Computed values

Q: What does r2SCAN with semicore states give for an O atom (bonded to 2 In, 1 Ga and 1 Zn at 1.80 to 2.22 Å) in amorphous In-Ga-Zn oxide (In:Ga:Zn = 3:1:1) (defect-free, quenched sample 2) (remark: such values missed their lab check; a learned potential made the glass)?
A: The electric quadrupole coupling constant C_Q of the O-17 nucleus is -2.30 MHz.

Task: estimate the HSE06 on r2SCAN geometries result for an O atom (bonded to 1 In and 3 Zn; 3.18 Å from the defect) at an O vacancy holding two H (charge +2; as one H on metal and a hydroxyl; the missing O was bonded to 2 In and 2 Zn; nearest metals Zn at 1.9 Å, In at 2.0 Å, In at 2.3 Å, Zn at 3.0 Å and Zn at 3.5 Å) in amorphous In-Zn-O with In:Zn = 1:2 (remark: such values missed their lab check; a learned potential made the glass).
Answer: electric quadrupole coupling constant C_Q of the O-17 nucleus 2.00 MHz

Q: What does HSE06 on r2SCAN geometries give for an O atom (bonded to 2 Ga and 1 Zn; 2.90 Å from the defect) at interstitial H (charge -1; as H on metal; nearest metals Zn at 1.6 Å, In at 2.0 Å, Ga at 2.9 Å, Ga at 3.1 Å and In at 3.3 Å) in amorphous InGaZnO4 with a low mass density of 5.24 g cm⁻³ (remark: such values missed their lab check; a learned potential made the glass; usually not the lowest form at this charge)?
A: The electric quadrupole coupling constant C_Q of the O-17 nucleus is 6.18 MHz.

Q: What does LAK on r2SCAN geometries give for an O atom (neighbours In at 2.18 Å (which has 5 O), In at 2.19 Å (5 O), In at 2.21 Å (5 O), In at 2.24 Å (6 O); 2.32 Å from the defect) at interstitial H (charge -1; as H on metal; nearest metals In at 1.7 Å, In at 2.0 Å, In at 3.0 Å, In at 3.1 Å and In at 3.1 Å) in amorphous In2O3 (remark: such values missed their lab check; a learned potential made the glass; usually not the lowest form at this charge; includes a lasting rearrangement of the glass)?
A: The electric quadrupole coupling constant C_Q of the O-17 nucleus is -1.51 MHz and the electric field gradient asymmetry parameter is 0.79.

Task: estimate the DFT-r2SCAN result for an O atom (bonded to 4 In; 3.44 Å from the defect) at an O vacancy holding one H (charge +1; as H on metal; the missing O was bonded to 2 In and 1 Ga; nearest metals In at 2.0 Å, In at 2.1 Å, Ga at 2.8 Å, In at 3.1 Å and Ga at 3.2 Å) in amorphous In-Ga-O with In:Ga = 2:1 (remark: such values missed their lab check; a learned potential made the glass; includes a lasting rearrangement of the glass).
Answer: electric quadrupole coupling constant C_Q of the O-17 nucleus 2.74 MHz and electric field gradient asymmetry parameter 0.35

Task: estimate the DFT-r2SCAN result for an O atom (bonded to 1 In and 3 Zn; 3.46 Å from the defect) at interstitial H (charge -1; as a hydroxyl; nearest metals Zn at 2.4 Å, Zn at 2.5 Å, Zn at 2.5 Å, Zn at 2.6 Å and Zn at 2.7 Å) in amorphous In-Zn-O with In:Zn = 1:5 (remark: such values missed their lab check; a learned potential made the glass; metals trap two of the electrons, and in HSE06 such forms are almost never as stable as charge +1; includes a lasting rearrangement of the glass).
Answer: electric quadrupole coupling constant C_Q of the O-17 nucleus -1.85 MHz and electric field gradient asymmetry parameter 0.85

Task: estimate the LAK on r2SCAN geometries result for an O atom (bonded to 2 In and 2 Zn; 3.97 Å from the defect) at an O vacancy holding one H (charge +1; as H on metal; the missing O was bonded to 3 In and 1 Zn; nearest metals In at 2.0 Å, In at 2.3 Å, In at 2.5 Å, Zn at 2.6 Å and Zn at 2.6 Å) in amorphous In-Zn-O with In:Zn = 1:1 (remark: such values missed their lab check; a learned potential made the glass).
Answer: electric quadrupole coupling constant C_Q of the O-17 nucleus 2.58 MHz

Task: estimate the DFT-r2SCAN result for an O atom (bonded to 2 In and 1 Ga at 1.85 to 2.09 Å) in amorphous In-Ga-Zn oxide (In:Ga:Zn = 2:1:1) (defect-free, quenched sample 6) (remark: such values missed their lab check; a learned potential made the glass).
Answer: electric quadrupole coupling constant C_Q of the O-17 nucleus 4.56 MHz and electric field gradient asymmetry parameter 0.37

Q: What does LAK on r2SCAN geometries give for an O atom (bonded to 2 In and 1 Zn; 2.87 Å from the defect) at an O vacancy (charge 0; the missing O was bonded to 3 In; nearest metals In at 2.0 Å, In at 2.1 Å, In at 2.3 Å, In at 2.9 Å and Zn at 3.2 Å) in amorphous InGaZnO_x (In/Ga/Zn molar ratio 10/1/1) (remark: such values missed their lab check; a learned potential made the glass; it may ionize in a larger cell)?
A: The electric quadrupole coupling constant C_Q of the O-17 nucleus is 4.31 MHz.

Q: What does HSE06 on r2SCAN geometries give for an O atom (bonded to 2 In and 1 Zn at 1.88 to 2.14 Å) in amorphous InGaZnO_x (In/Ga/Zn molar ratio 4/2/3) (defect-free, melt-quenched sample 5) (remark: such values missed their lab check; a learned potential made the glass)?
A: The electric quadrupole coupling constant C_Q of the O-17 nucleus is 5.15 MHz.

Q: What does DFT-r2SCAN give for an O atom (bonded to 3 Ga; 2.68 Å from the defect) at an O vacancy holding one H (charge -1; as H on metal; the missing O was bonded to 3 Ga; nearest metals Ga at 1.4 Å, Ga at 1.6 Å, Ga at 2.2 Å, Ga at 3.4 Å and Zn at 3.4 Å) in amorphous Ga-Zn-O with Ga:Zn = 2:1 (remark: such values missed their lab check; a learned potential made the glass; metals trap two of the electrons, and in HSE06 such forms are almost never as stable as charge +1)?
A: The electric quadrupole coupling constant C_Q of the O-17 nucleus is 5.87 MHz and the electric field gradient asymmetry parameter is 0.10.

Task: estimate the LAK on r2SCAN geometries result for an O atom (bonded to 1 In and 3 Zn; 3.78 Å from the defect) at an O vacancy holding one H (charge -1; as H on metal; the missing O was bonded to 1 In and 3 Zn; nearest metals Zn at 1.5 Å, Zn at 1.8 Å, In at 2.0 Å, Zn at 2.5 Å and Zn at 3.1 Å) in amorphous In-Zn oxide (In:Zn = 1:3) (remark: such values missed their lab check; a learned potential made the glass; it may ionize in a larger cell; metals trap two of the electrons, and in HSE06 such forms are almost never as stable as charge +1).
Answer: electric quadrupole coupling constant C_Q of the O-17 nucleus 1.87 MHz